Computed values

[r2SCAN + Boltzmann transport with a constant mean free path] TiCu2P (#141), r2SCAN-relaxed structure (remark: this method missed its lab check; the mean Hall coefficient's sign depends on the scattering that is assumed; the bands' parts of the mean Hall coefficient nearly cancel, so unequal scattering could change even its sign): low-field ordinary Hall constant at 295 K for a field applied along the a direction (positive if hole-like) = 0.197 ×10⁻¹⁰ m³/C, 295 K low-field ordinary Hall coefficient (B along c, electrons negative, holes positive) = -3.66 ×10⁻¹⁰ m³/C, low-field ordinary Hall constant at 295 K, averaged over field directions (positive if hole-like) = -1.09 ×10⁻¹⁰ m³/C
[LAK + Boltzmann transport with a constant mean free path] rock-salt ScAs, r2SCAN-relaxed structure (remark: the same calculation in r2SCAN missed its lab check; the mean Hall coefficient's sign depends on the scattering that is assumed): initial slope dρ_H/dB of the ordinary Hall resistivity at 295 K (negative if electron-like) = -6.96 ×10⁻¹⁰ m³/C